Mg2CdZnO4 (space group P-4m2, No. 115), gallium substitutional on zinc, 1 in 8 | r²SCAN | substitution energy: -0.53 eV
MgZr3Ti2 (space group P4/mmm, No. 123), indium substitutional on magnesium, 1 in 4 | r²SCAN+rVV10 | substitution energy: -0.93 eV
MgCd3Zn2O6 (space group R3, No. 146), calcium substitutional on magnesium, 1 in 4 | MACE-MPA-0 (machine-learned potential) | substitution energy: -0.64 eV
LiAgGa2S4 (space group I-4, No. 82), zinc substitutional on silver, 1 in 4 | r²SCAN | substitution energy: 0.73 eV
InGa5N2As4 (space group Pm, No. 6), bismuth substitutional on arsenic (site 3 of 4), 1 in 8 | r²SCAN | substitution energy: 1.57 eV
SrMg6Ge2 (space group P4/mmm, No. 123), arsenic substitutional on germanium, 1 in 8 | r²SCAN+SOC (remark: doubtful: it includes the strain energy of another functional's geometry) | substitution energy: -0.77 eV
bixbyite In2O3, gadolinium substitutional on indium (site 2 of 2), 1 in 16 | SevenNet-0 (machine-learned potential) | substitution energy: -4.49 eV
LaPdSn (space group Pnma), Zr substituting for La, 1 in 8 | GGA-PBEsol | substitution energy: 1.02 eV
InGaPSb (space group P-4m2), As substituting for Sb (next to 4 Ga), 1 in 8 | HSE06 (remark: doubtful: it includes the strain energy of another functional's geometry) | substitution energy: -0.46 eV
Sr2Ag4GaSn3 (space group C222, No. 21), indium substitutional on tin (4-fold site), 1 in 9 | rev-vdW-DF2 (remark: doubtful: it includes the strain energy of another functional's geometry) | substitution energy: 0.05 eV
ZnWN2 (space group P63mc), V substituting for W, 1 in 8 | GGA-PBEsol (remark: doubtful: two programs disagree under PBEsol) | substitution energy: -0.54 eV
Hf2PSe2 (space group R-3m), Mo substituting for Hf, 1 in 14 | rVV10 (remark: doubtful) | substitution energy: 2.31 eV